Calculated properties

- AgCu3O4 (No. 65): MACE-MPA-0 (machine-learned potential) compression modulus 120 GPa
- Zn6S2Te3Se (No. 1), pressure: 2 GPa: Stillinger-Weber (force field) atomic volume 24.1 Å3/atom